the reaction Si3H8* → SiH3SiH2* + SiH3* on Si-terminated TaSi2(10-12) precovered with 3.9 N(CH3)2 per nm², 1.53 nm² cell; RPBE//rev-vdW-DF2 (remark: the surface itself rearranges; the layer rearranges into a higher form than its reference, and a lower one may exist; only an estimate, as no saddle converged; it binds differently on the clean surface; the clean surface's value is doubtful); energy of the transition state less that on the clean surface, both relative to the gas 2.51 eV
amorphous phase of In-Ga-Zn-O with 5:1:6 cation stoichiometry, Zn atom (bonded to 4 O; 3.05 Å from the defect) at an O vacancy (charge 0; the missing O was bonded to 2 In and 2 Zn; nearest metals In at 1.7 Å, Zn at 1.7 Å, In at 2.4 Å, Zn at 2.7 Å and Zn at 3.1 Å); r²SCAN (remark: not checked against measurements; a learned potential made the glass; with the core hole its sign may differ); initial-state Zn 1s binding-energy shift (relative to its element's mean in the defect-free film) 0.12 eV; initial-state Zn 1s binding-energy shift (relative to the same atom without the defect) 0.13 eV
amorphous SiO2 with a surface OH density of 4.1 nm⁻², C atom (in C3H9OSi; bonded to 3 H and Si) of the adsorbed product of the step O-H* + SiHMe(OEt)2 → O-SiHMe(OEt)* + EtOH, coverage 0.69 per nm²; HSE06 ΔSCF on r2SCAN+rVV10 geometries (remark: its lab check passed, but had no case like this; one small patch, and a learned potential made the glass; the surface is metastable, as it has a lower form; the product may have lower forms); core-level C 1s binding energy (from the vacuum level of the adsorbate-free surface, calibrated to one measured line) 290.01 eV
zinc-blende GaAs, Pt_Ga, in its lowest form at each charge; HSE (remark: the spin is unsure); change in formation energy at a hydrostatic volume change of -1.5% (charge +1, Fermi level at the valence band top) -7 meV; change in formation energy at a hydrostatic volume change of +1.5% (charge +1, Fermi level at the valence band top) 7 meV; change in formation energy at -2% biaxial strain in the (001) plane in the most favourable orientation (charge +1, Fermi level at the valence band top) -207 meV; change in formation energy at +2% biaxial strain in the (001) plane in the most favourable orientation (charge +1, Fermi level at the valence band top) 22 meV; change in formation energy at -1% strain under uniaxial stress along [110] in the most favourable orientation (charge +1, Fermi level at the valence band top) -7 meV
heteroepitaxial Si0.5Ge0.5 on Si(001) constrained to the substrate's in-plane lattice constant, Si atom (bonded to 4 Si at 2.34 to 2.35 Å; 2.6 Å from the defect's centre; 7.5 Å into the Si from the interface) at interstitial H (charge -1; 7.3 Å into the Si from the interface) in a stack; r2SCAN ΔSCF on HSE06 geometries (remark: atoms' shifts narrowly missed their lab check; one small model of the interface; the frozen core made Si's shifts 12% too large in test molecules); core-level Si 2p binding-energy shift (relative to the same atom without the defect) -0.49 eV
amorphous In-Zn oxide (In:Zn = 1:5), O atom (bonded to 2 In and 2 Zn at 2.01 to 2.32 Å), defect-free, quenched sample 4; HSE06 on r2SCAN geometries (remark: such values missed their lab check; a learned potential made the glass); quadrupole coupling C_Q of ¹⁷O 3.75 MHz
monoclinic Ga2O3, Ca_Ga–Be_Ga center, charge -1, spin 1/2, on the Ga site with 4 O at a mean 1.84 Å and the Ga site with 6 O at a mean 2.00 Å, about C1 symmetry, nucleus: Ga with 4 O at 1.84 to 1.87 Å, 2.92 Å from the atom with the most spin; r2SCAN on HSE06 geometries (remark: the isotropic part lacks core polarization; in a test radical the isotropic part was over 25% off the all-electron value); isotropic ⁶⁹Ga hyperfine coupling a -21.0 MHz; axial ⁶⁹Ga hyperfine coupling b (A∥ = a + 2b) 0.72 MHz
polar orthorhombic (Pca21) HfO2 with Mg on 3.12% of the cation sites and Ta on 6.25% of the cation sites, stress-free, one quasi-random Hf29Ta2MgO64 cell; DFT-LDA (remark: not checked against measurements); lattice constant a 5.174 Å; lattice constant b 4.964 Å; lattice constant c 4.989 Å
wurtzite AlN in P63mc, Ta on Al's site, charge +1, 1 unpaired electron, no free-carrier scattering, 1e20 defects/cm³, averaged over directions; r2SCAN + T-matrix and Boltzmann transport (remark: this method missed its lab check on dopants that give free carriers; the defect's scattering is probably a little low; leaves out scattering by the defect's spin or reorientation; the force constants are rough); lattice thermal conductivity at 200 K 125 W/(m K); lattice thermal conductivity at 400 K 86.3 W/(m K); lattice thermal conductivity at 600 K 65.4 W/(m K)
gas-phase formation of SnHCl and GeH3Cl from SnCl2 and GeH4 via ligand exchange; ωB97M-V//ωB97X-D3(BJ) (remark: not checked against measurements); activation enthalpy at 298 K (from separated reactants, singlet path) 93.3 kJ/mol
amorphous phase of In-Ga-Zn-O with 1:3:2 cation stoichiometry, Ga atom (bonded to 4 O; 3.67 Å from the defect) at an O vacancy holding one H (charge +1; as H on metal; the missing O was bonded to 2 Ga and 1 Zn; nearest metals Ga at 1.8 Å, Ga at 1.9 Å, Zn at 2.2 Å, Ga at 2.9 Å and Zn at 3.4 Å); HSE06 on r2SCAN geometries (remark: such values missed their lab check; a learned potential made the glass); quadrupole coupling C_Q of ⁷¹Ga 11.2 MHz
the reaction Ru(C2H5)Cl(CO)3* + H* → RuCl(CO)3* + C2H6* on Al/Ru-terminated RuAl(110); rev-vdW-DF2; Ru-C distance in the transition state (breaking bond) 3.79 Å; C-H distance in the transition state (forming bond) 3.01 Å; magnitude of the transition state's imaginary frequency (rigid slab) 95 cm-1; net Bader charge on the adsorbate in the transition state -2.77 e; zero-point correction to the forward barrier -0.11 eV
(2×2) N-adatom reconstruction of InN(0001) (otherwise H-covered), reaction OH* + H* → H2O(g) (recombinative desorption) at an adatom and the nearest rest atom (N-H and In-OH), 1.30 nm² cell; rev-vdW-DF2//r2SCAN+rVV10 (remark: not checked against measurements); reaction energy (to the adsorbed products, before desorption) 2.16 eV
SiO2 on Si0.75Ge0.25(110) strained to Si, Si dangling bond (backed by three Si, a centre of the Pb family) with added NH2 near the interface, 0.8 Å into the Si0.75Ge0.25 from interface 2; HISS (remark: one site in one model; the site was built around H, so may be tight; a lower structure may be missing; its depth differs with its charge; not checked against measurements); binding energy (positive if bound) relative to a free NH2 radical (charge 0 before and after) 3.38 eV; binding energy (positive if bound) relative to a free NH2 radical (Fermi level at the VBM of Si0.75Ge0.25) 3.36 eV; binding energy (positive if bound) relative to a free NH2 radical (Fermi level at mid-gap of Si0.75Ge0.25) 3.38 eV; binding energy (positive if bound) relative to a free NH2 radical (Fermi level at the CBM of Si0.75Ge0.25) 3.38 eV
amorphous phase of In-Ga-Zn-O with 4:1:1 cation stoichiometry, In atom (bonded to 5 O at 2.00 to 2.25 Å), defect-free, quenched sample 5; HSE06 on r2SCAN geometries (remark: such values missed their lab check, which had only other elements; a learned potential made the glass; the sign means little, as η is near 1); quadrupole coupling C_Q of ¹¹⁵In -317 MHz
amorphous In-Zn oxide (In:Zn = 1:2), In atom (bonded to 6 O at 2.12 to 2.26 Å), defect-free, quenched sample 7; HSE06 on r2SCAN geometries (remark: such values missed their lab check, which had only other elements; a learned potential made the glass); quadrupole coupling C_Q of ¹¹⁵In -183 MHz
Pca2₁ Hf0.5Zr0.5O2 with 12.5% Ti on the cation sites, clamped to the polar phase's (001) plane at 0% biaxial strain, in its own lowest orientation, one quasi-random Hf14Zr14Ti4O64 cell; r2SCAN+rVV10; mean Bader charge of Ti 2.36 e; mean Bader charge of Hf 2.73 e; mean Bader charge of Zr 2.69 e; mean Bader charge of O -1.33 e
Ru2Al3 in No. 139, vacancy-mediated migration of Fe, on Al's site, paired with a vacancy of Al; r²SCAN; Bader charge of Fe (in the lowest state) 0.10 e; magnetic moment of Fe (in the lowest state) 3.03 μB; relaxation volume (in the lowest state) -7.5 Å³; shortest Fe-Ru distance (in the lowest state) 2.48 Å; shortest Fe-Al distance (in the lowest state) 2.63 Å
[Ce(C2H5O7P2)(OH)(H2O)4] dissolved in water, dodecahedral, singlet, ligand bound by 3 phosphoryl O, protonated at alcohol O and phosphoryl O; ligand, in any protonation state: 1-hydroxyethane-1,1-diphosphonate; ωB97M-V/SMD//B3LYP-D4 with no outer waters; intrinsic atomic orbital charge on Ce 1.33 e; intrinsic atomic orbital charge on the 1-hydroxyethane-1,1-diphosphonate ligand -1.79 e; mean intrinsic atomic orbital charge per water ligand 0.18 e; intrinsic atomic orbital charge on the hydroxide ligand -0.26 e; intrinsic atomic orbital charge on the most positive H 0.435 e
polar orthorhombic HfO2 in No. 29, N_O, on the O site with 3 Hf neighbours at a mean 2.10 Å, net spin 0 μB at charge +1 and 1 μB at charge 0; HSE (remark: a lower electronic state was found; such values missed their lab check); relaxation energy (charge +1, from the geometry of charge 0) 2.13 eV; relaxation energy (charge 0, from the geometry of charge +1) 4.20 eV
the first intermediate in the aqueous cleavage of the Si-N bond of Si(OSiH3)2(NH2)-NHSiH3 (a cluster model of silicon oxynitride) by HF2⁻ with NH4⁺, 3 further explicit waters, etchant at 1 mol/L, its parts already together, associative path; at this point: adduct; B3LYP-D4/C-PCM; Si-N distance (bond to the leaving group) 1.731 Å; Si-F distance (new bond) 1.740 Å; angle between the new bond and the bond to the leaving group 90 degrees
I/InP(110) with 8.2 I atoms nm⁻² adsorbed on the originally clean surface, reaction I(g) → I(surface), 1.47 nm² cell; rev-vdW-DF2//r2SCAN+rVV10 (remark: r2SCAN+rVV10 missed its lab check on metals; a rebuilt layer, which a real surface needn't reach); mean reaction energy (from zero up to this coverage) -2.22 eV
polar Pca2₁ Hf0.5Zr0.5O2 containing Ba on 6.25% of cation sites together with compensating O-site vacancies on 3.12% of O sites, (001) film at +2% biaxial strain, one quasi-random Hf15Zr15Ba2O62 cell, uniform polarization reversal with oxygen crossing the cation planes, through Pbcm; HSE06 on r2SCAN+rVV10 geometries; calculated band gap (at the transition state) 4.95 eV
Hf(NEtMe)4 adsorbed on Si0.5Ge0.5(100), with OH on each dimer's Si and H on its Ge, on alternate sides of the row, coverage 0.41 per nm², intact; rev-vdW-DF2//r2SCAN+rVV10 (remark: not checked against measurements; one random arrangement of the alloy; at best metastable, as a reacted form is lower in r2SCAN+rVV10); adsorption energy (negative if bound) -0.89 eV